Computed values

DFT (r2SCAN) run on chalcopyrite CdGeP2 [I-42d], -0.5% biaxial strain in the (001) plane finished: theoretical bandgap = 1.29 eV; vs experiment: CdGeP2 (chalcopyrite, I-42d): band gap = 1.72 eV (300 K, direct, undoped)
HSE12 run on cotunnite-type CaH₂ finished: theoretical bandgap = 4.39 eV
WC run on intermetallic Ti₂VAu [P4₂/mmc, tetragonal] finished: theoretical bandgap = 0.00 eV
r2SCAN+D3(BJ) run on In₆AlAs₆P [R3m, rhombohedral] finished: theoretical bandgap = 0.37 eV